Calculated properties

compound & space group & theory & remark & energy of mixing from TaRuFeZn and TaOsFeZn in the F-43m structure [meV/atom] \\
\hline
Ta₃OsRu₂Fe₃Zn₃ & Imm2, orthorhombic & hybrid DFT (HSE06) & doubtful & -11.71 \\